{"formula": "a-InGaZnO (In:Ga:Zn = 1:3:6)", "case": "Zn atom (bonded to 5 O; 2.85 Å from the defect) at interstitial H (charge +1; as a hydroxyl; nearest metals Ga at 2.2 Å, Zn at 2.3 Å, Zn at 2.3 Å, Zn at 2.7 Å and Zn at 2.8 Å)", "xc": "r2SCAN meta-GGA", "remark": "such values missed their lab check; a learned potential made the glass; includes a lasting rearrangement of the glass", "⁶⁷Zn quadrupole coupling C_Q (eQV_zz/h) [MHz]": 20.1, "EFG asymmetry parameter η": 0.48}
{"formula": "amorphous In-Zn-O with In:Zn = 1:5", "case": "Zn atom (bonded to 4 O; 2.95 Å from the defect) at an O vacancy holding one H (charge +1; as H on metal; the missing O was bonded to 2 In and 1 Zn; nearest metals Zn at 2.0 Å, In at 2.1 Å, In at 2.5 Å, Zn at 2.8 Å and Zn at 3.2 Å)", "xc": "r2SCAN meta-GGA", "remark": "such values missed their lab check; a learned potential made the glass", "⁶⁷Zn quadrupole coupling C_Q (eQV_zz/h) [MHz]": 35.0, "EFG asymmetry parameter η": 0.22}
{"formula": "a-InGaZnO (In:Ga:Zn = 2:1:2)", "case": "Zn atom (bonded to 4 O at 1.88 to 2.01 Å), defect-free, quenched sample 6", "xc": "LAK on r2SCAN geometries", "remark": "such values missed their lab check; a learned potential made the glass", "⁶⁷Zn quadrupole coupling C_Q (eQV_zz/h) [MHz]": -18.1}
{"formula": "amorphous In-Ga-Zn oxide (In:Ga:Zn = 3:2:1)", "case": "Zn atom (bonded to 4 O; 3.12 Å from the defect) at an O vacancy holding two H (charge 0; as two H on metals; the missing O was bonded to 1 In and 2 Ga; nearest metals Ga at 2.1 Å, In at 2.1 Å, Ga at 2.4 Å, Ga at 3.2 Å and In at 3.7 Å)", "xc": "r2SCAN meta-GGA", "remark": "such values missed their lab check; a learned potential made the glass", "⁶⁷Zn quadrupole coupling C_Q (eQV_zz/h) [MHz]": 17.0, "EFG asymmetry parameter η": 0.80}
{"formula": "amorphous In-Zn oxide (In:Zn = 2:1)", "case": "Zn atom (bonded to 4 O; 3.76 Å from the defect) at an O vacancy with one H 2.5 Å away (charge -1; as H on metal; the missing O was bonded to 4 In; the metals nearest to the vacant site are In at 1.6 Å, In at 1.9 Å, In at 2.4 Å, In at 2.6 Å and Zn at 3.6 Å)", "xc": "HSE06 on r2SCAN geometries", "remark": "such values missed their lab check; a learned potential made the glass; it may ionize in a larger cell; metals trap two of the electrons, and in HSE06 such forms are almost never as stable as charge +1", "⁶⁷Zn quadrupole coupling C_Q (eQV_zz/h) [MHz]": 24.8}
{"formula": "a-InGaZnO (In:Ga:Zn = 1:4:1)", "case": "Zn atom (bonded to 4 O; 2.87 Å from the defect) at an O vacancy (charge +2; the missing O was bonded to 2 Ga and 2 Zn; nearest metals Ga at 2.0 Å, Zn at 2.4 Å, Ga at 2.8 Å, Zn at 2.9 Å and Zn at 3.3 Å)", "xc": "HSE06 on r2SCAN geometries", "remark": "such values missed their lab check; a learned potential made the glass", "⁶⁷Zn quadrupole coupling C_Q (eQV_zz/h) [MHz]": 20.5}
{"formula": "a-InGaZnO (In:Ga:Zn = 1:1:4)", "case": "Zn atom (bonded to 4 O; 3.94 Å from the defect) at an O vacancy holding one H (charge -1; as H on metal; the missing O was bonded to 1 In and 2 Zn; nearest metals Zn at 1.6 Å, Zn at 1.8 Å, In at 1.8 Å, In at 2.8 Å and Zn at 2.8 Å)", "xc": "LAK on r2SCAN geometries", "remark": "such values missed their lab check; a learned potential made the glass; metals trap two of the electrons, and in HSE06 such forms are almost never as stable as charge +1; the sign means little, as η is near 1", "⁶⁷Zn quadrupole coupling C_Q (eQV_zz/h) [MHz]": -12.2}
{"formula": "amorphous In-Zn-O with In:Zn = 1:2", "case": "Zn atom (bonded to 4 O; 3.68 Å from the defect) at an O vacancy (charge 0; the missing O was bonded to 1 In and 3 Zn; nearest metals Zn at 1.5 Å, Zn at 1.7 Å, Zn at 1.8 Å, In at 2.8 Å and In at 2.9 Å)", "xc": "LAK on r2SCAN geometries", "remark": "such values missed their lab check; a learned potential made the glass", "⁶⁷Zn quadrupole coupling C_Q (eQV_zz/h) [MHz]": 14.9}
{"formula": "a-InGaZnO (In:Ga:Zn = 1:1:2)", "case": "Zn atom (bonded to 4 O at 1.98 to 2.02 Å), defect-free, quenched sample 8", "xc": "r2SCAN with semicore states", "remark": "such values missed their lab check; a learned potential made the glass", "⁶⁷Zn quadrupole coupling C_Q (eQV_zz/h) [MHz]": -13.3}
{"formula": "amorphous Ga-Zn-O with Ga:Zn = 2:1", "case": "Zn atom (bonded to 4 O; 3.40 Å from the defect) at interstitial H (charge -1; as H on metal; nearest metals Ga at 1.6 Å, Ga at 2.0 Å, Ga at 2.5 Å, Ga at 3.1 Å and Zn at 3.4 Å)", "xc": "LAK on r2SCAN geometries", "remark": "such values missed their lab check; a learned potential made the glass; usually not the lowest form at this charge; the sign means little, as η is near 1", "⁶⁷Zn quadrupole coupling C_Q (eQV_zz/h) [MHz]": -22.0}
{"formula": "amorphous Ga-Zn-O with Ga:Zn = 1:1", "case": "Zn atom (bonded to 3 O and 1 H; to 4 O without the defect; 1.81 Å from the defect) at an O vacancy holding two H (charge 0; as two H on metals; the missing O was bonded to 2 Ga and 1 Zn; nearest metals Ga at 1.8 Å, Ga at 2.1 Å, Zn at 2.1 Å, Ga at 3.5 Å and Zn at 3.7 Å)", "xc": "HSE06 on r2SCAN geometries", "remark": "such values missed their lab check; a learned potential made the glass", "⁶⁷Zn quadrupole coupling C_Q (eQV_zz/h) [MHz]": 24.8}
{"formula": "amorphous In-Zn-O with In:Zn = 1:3", "case": "Zn atom (bonded to 4 O; 2.43 Å from the defect) at interstitial H (charge -1; as a hydroxyl; nearest metals Zn at 2.3 Å, Zn at 2.4 Å, Zn at 2.4 Å, In at 2.7 Å and Zn at 2.8 Å)", "xc": "r2SCAN meta-GGA", "remark": "such values missed their lab check; a learned potential made the glass; it may ionize in a larger cell; metals trap two of the electrons, and in HSE06 such forms are almost never as stable as charge +1; includes a lasting rearrangement of the glass", "⁶⁷Zn quadrupole coupling C_Q (eQV_zz/h) [MHz]": -15.9, "EFG asymmetry parameter η": 0.82}
{"formula": "a-InGaZnO (In:Ga:Zn = 2:1:3)", "case": "Zn atom (bonded to 4 O; 3.78 Å from the defect) at an O vacancy holding one H (charge +1; as H on metal; the missing O was bonded to 1 In and 2 Zn; nearest metals Zn at 1.8 Å, In at 2.0 Å, Zn at 2.6 Å, Zn at 3.4 Å and Zn at 3.4 Å)", "xc": "HSE06 on r2SCAN geometries", "remark": "such values missed their lab check; a learned potential made the glass", "⁶⁷Zn quadrupole coupling C_Q (eQV_zz/h) [MHz]": 26.2}
{"formula": "a-InGaZnO (In:Ga:Zn = 5:1:3)", "case": "Zn atom (neighbours O at 1.99, 2.07, 2.21 and 2.22 Å; H at 1.67 Å; nearest metal Zn at 3.06 Å; 1.67 Å from the defect) at an O vacancy holding one H (charge -1; as H on metal; the missing O was bonded to 2 In, 1 Ga and 1 Zn; nearest metals Ga at 1.8 Å, In at 2.1 Å, In at 2.2 Å, Zn at 2.2 Å and In at 3.5 Å)", "xc": "r2SCAN meta-GGA", "remark": "such values missed their lab check; a learned potential made the glass; it may ionize in a larger cell; metals trap two of the electrons, and in HSE06 such forms are almost never as stable as charge +1; the sign means little, as η is near 1", "⁶⁷Zn quadrupole coupling C_Q (eQV_zz/h) [MHz]": 9.1, "EFG asymmetry parameter η": 0.93}
{"formula": "amorphous Ga-Zn-O with Ga:Zn = 1:5", "case": "Zn atom (bonded to 4 O; 3.72 Å from the defect) at an O vacancy (charge 0; the missing O was bonded to 1 Ga and 2 Zn; nearest metals Zn at 1.6 Å, Zn at 1.6 Å, Ga at 2.4 Å, Zn at 2.7 Å and Zn at 2.8 Å)", "xc": "HSE06 on r2SCAN geometries", "remark": "such values missed their lab check; a learned potential made the glass", "⁶⁷Zn quadrupole coupling C_Q (eQV_zz/h) [MHz]": 27.2}
{"formula": "melt-quenched amorphous InGaZnO4 (quench rate 3 K/ps)", "case": "Zn atom (bonded to 5 O; to 4 O without the defect; 3.92 Å from the defect) at an O vacancy holding one H (charge +1; as H on metal; the missing O was bonded to 1 In, 1 Ga and 1 Zn; nearest metals Zn at 1.8 Å, In at 2.0 Å, Ga at 2.5 Å, Ga at 3.3 Å and In at 3.7 Å)", "xc": "LAK on r2SCAN geometries", "remark": "such values missed their lab check; a learned potential made the glass; the sign means little, as η is near 1", "⁶⁷Zn quadrupole coupling C_Q (eQV_zz/h) [MHz]": -6.4}
{"formula": "amorphous Ga-Zn-O with Ga:Zn = 5:1", "case": "Zn atom (bonded to 5 O; 3.23 Å from the defect) at interstitial H (charge +1; as a hydroxyl; nearest metals Ga at 2.4 Å, Zn at 2.6 Å, Ga at 2.6 Å, Zn at 3.1 Å and Ga at 3.1 Å)", "xc": "r2SCAN meta-GGA", "remark": "such values missed their lab check; a learned potential made the glass; includes a lasting rearrangement of the glass", "⁶⁷Zn quadrupole coupling C_Q (eQV_zz/h) [MHz]": -16.0, "EFG asymmetry parameter η": 0.57}
{"formula": "a-InGaZnO (In:Ga:Zn = 2:3:1)", "case": "Zn atom (bonded to 4 O; 2.96 Å from the defect) at an O vacancy (charge +2; the missing O was bonded to 1 In and 2 Ga; nearest metals Ga at 2.2 Å, In at 2.2 Å, Ga at 2.8 Å, Zn at 3.0 Å and In at 3.1 Å)", "xc": "HSE06 on r2SCAN geometries", "remark": "such values missed their lab check; a learned potential made the glass", "⁶⁷Zn quadrupole coupling C_Q (eQV_zz/h) [MHz]": -11.2}
{"formula": "amorphous In-Ga-Zn oxide (In:Ga:Zn = 1:2:1)", "case": "Zn atom (bonded to 5 O; to 4 O without the defect; 3.60 Å from the defect) at interstitial H (charge -1; as a hydroxyl; nearest metals Ga at 2.5 Å, Ga at 2.5 Å, Ga at 2.8 Å, In at 2.8 Å and In at 3.0 Å)", "xc": "HSE06 on r2SCAN geometries", "remark": "such values missed their lab check; a learned potential made the glass; it may ionize in a larger cell; metals trap two of the electrons, and in HSE06 such forms are almost never as stable as charge +1; includes a lasting rearrangement of the glass", "⁶⁷Zn quadrupole coupling C_Q (eQV_zz/h) [MHz]": 19.0}
{"formula": "amorphous In-Zn oxide (In:Zn = 5:1)", "case": "Zn atom (bonded to 4 O; 3.80 Å from the defect) at an O vacancy holding one H (charge +1; as H on metal; the missing O was bonded to 3 In; nearest metals In at 1.9 Å, In at 2.0 Å, In at 2.1 Å, Zn at 3.5 Å and In at 3.5 Å)", "xc": "LAK on r2SCAN geometries", "remark": "such values missed their lab check; a learned potential made the glass", "⁶⁷Zn quadrupole coupling C_Q (eQV_zz/h) [MHz]": 15.1}
{"formula": "amorphous Ga-Zn oxide (Ga:Zn = 1:2)", "case": "Zn atom (bonded to 4 O; 2.99 Å from the defect) at an O vacancy (charge +2; the missing O was bonded to 1 Ga and 2 Zn; nearest metals Zn at 2.4 Å, Ga at 2.4 Å, Zn at 3.0 Å, Zn at 3.2 Å and Zn at 3.5 Å)", "xc": "LAK on r2SCAN geometries", "remark": "such values missed their lab check; a learned potential made the glass", "⁶⁷Zn quadrupole coupling C_Q (eQV_zz/h) [MHz]": 35.1}
{"formula": "a-InGaZnO (In:Ga:Zn = 3:1:1)", "case": "Zn atom (bonded to 4 O; 3.32 Å from the defect) at an O vacancy with one H 2.1 Å away (charge -1; as H on metal; the missing O was bonded to 1 In and 3 Zn; the metals nearest to the vacant site are Zn at 1.6 Å, Zn at 1.9 Å, In at 2.0 Å, Zn at 2.7 Å and Zn at 3.3 Å)", "xc": "LAK on r2SCAN geometries", "remark": "such values missed their lab check; a learned potential made the glass; it may ionize in a larger cell; metals trap two of the electrons, and in HSE06 such forms are almost never as stable as charge +1", "⁶⁷Zn quadrupole coupling C_Q (eQV_zz/h) [MHz]": -12.7}
{"formula": "amorphous In-Ga-Zn oxide (In:Ga:Zn = 1:3:2)", "case": "Zn atom (with a share of the trapped electrons; neighbours O at 1.98, 2.02 and 2.10 Å; nearest metal Ga at 2.47 Å; 1.61 Å from the defect) at an O vacancy with one H 3.9 Å away (charge -1; as H on metal; the missing O was bonded to 1 Ga and 3 Zn; the metals nearest to the vacant site are Ga at 1.6 Å, Zn at 1.6 Å, Ga at 2.0 Å, Ga at 3.2 Å and Ga at 3.3 Å)", "xc": "HSE06 on r2SCAN geometries", "remark": "such values missed their lab check; a learned potential made the glass; it may ionize in a larger cell; metals trap two of the electrons, and in HSE06 such forms are almost never as stable as charge +1", "⁶⁷Zn quadrupole coupling C_Q (eQV_zz/h) [MHz]": 26.2, "EFG asymmetry parameter η": 0.22}
{"formula": "a-InGaZnO (In:Ga:Zn = 4:2:3)", "case": "Zn atom (bonded to 3 O; to 4 O without the defect; 1.83 Å from the defect) at an O vacancy (charge 0; the missing O was bonded to 2 In and 2 Zn; nearest metals Zn at 1.8 Å, In at 1.9 Å, Zn at 2.1 Å, In at 2.4 Å and Ga at 3.4 Å)", "xc": "r2SCAN meta-GGA", "remark": "such values missed their lab check; a learned potential made the glass", "⁶⁷Zn quadrupole coupling C_Q (eQV_zz/h) [MHz]": -13.0, "EFG asymmetry parameter η": 0.28}